First-principles data

optB88-vdW//rev-vdW-DF2 gives MoBr4 adsorbed on Mo(110) precovered with 10.7 CO per nm² (1.12 nm² cell) (remark: a rough estimate, and no saddle; the path's top lies elsewhere) an energy to press the molecule through the layer, relative to the gas of 0.94 eV. rev-vdW-DF2 predicts that TiI₄ on Al-terminated Al₃Ti(110) with 3.6 preadsorbed CH₃CH(CH₂)CH₃ per nm² (supercell area of 1.4 nm²) (remark: a rough estimate, and no saddle; the path's top lies elsewhere) has an energy to press the molecule through the layer, relative to the gas of 0.96 eV. r2SCAN+rVV10//rev-vdW-DF2 gives Cu(P(CH3)3)Cp adsorbed on Al-terminated θ-CuAl2(001) precovered with 6.0 C2H5 per nm² (supercell area of 1.83 nm²) (remark: the search may have missed a lower arrangement of the layer; a rough estimate, and no saddle; the path's top lies elsewhere) an energy to press the molecule through the layer, relative to the gas of 1.91 eV. r2SCAN+rVV10//rev-vdW-DF2 gives Ir(acac)(CO)2 adsorbed on Ir(111) precovered with 5.0 C2H5 per nm² (1.61 nm² cell, acac: acetylacetonate) (remark: a rough estimate, and no saddle) an energy to press the molecule through the layer, relative to the gas of 0.36 eV.